Calculated properties

Q: What does LDA give for AlZrB₄ (Pmmm)?
A: The ΔEf is -0.51 eV/atom.

Q: What does HSE06@PBE give for a two-dimensional crystal of BiSbS₃?
A: The electron affinity is 4.92 eV.

Q: What does r²SCAN give for InB₂AlP₄ (Amm2) (remark: without LO-TO splitting)?
A: The highest optical phonon frequency at Γ is 664 cm-1.

Task: estimate the GGA-PBE result for Co₄Nb₉Si (I4/mcm).
Answer: magnetic moment 0.00 μB per atom